DFT results

Task: estimate the HSE03 result for Rh4Sb4SeS3 (R3).
Answer: calculated smallest direct gap 1.599 eV

Task: estimate the LDA result for CIP (Pmmn).
Answer: conduction-band effective mass 0.78 m₀

Q: What does SG4 give for Cd7ZnSeTe7 (R3m)?
A: The calculated E_gap is 0.40 eV.

Task: estimate the MACE-MPA-0 (machine-learned potential) result for In3Al2BAs6 (P3m1).
Answer: volume per atom 24.9 A^3/atom

Task: estimate the LDA result for BaSrAgBi (F-43m) (+2% biaxial strain in the (111) plane).
Answer: volume per atom 32.8 A^3/atom

Q: What does r²SCAN give for NaLaTi2O6 (P4/mmm) (remark: doubtful)?
A: The directionally averaged hole effective mass (harmonic mean) is 1.231 m₀.

Task: estimate the HSEsol result for L12 PtNi3 (ferromagnetic).
Answer: calculated E_gap 0.00 eV

Q: What does GGA-PBEsol give for NaUN4 (R-3m) (remark: doubtful)?
A: The heat of formation is 0.38 eV/atom.

Q: What does GGA-PBEsol give for AuAg (I4_1/amd) (initial structure Fddd)?
A: The polycrystalline transverse sound velocity is 1.503 km s⁻¹ and the Debye temperature from elastic wave velocities is 197.6 K.

Task: estimate the GGA-PBEsol result for LaYScAlO6 (R3) (-1.5% uniaxial strain along [11-20]) (remark: doubtful).
Answer: conduction-band effective mass 3.10 m₀

Q: What does HSE give for double perovskite LiLa2RuO6 (+2% [100] uniaxial strain, lateral dimensions fixed)?
A: The calculated E_gap is 2.32 eV.

Task: estimate the r2SCAN+rVV10 result for Si3H12AlN (R3m).
Answer: volume per atom 11.5 A^3/atom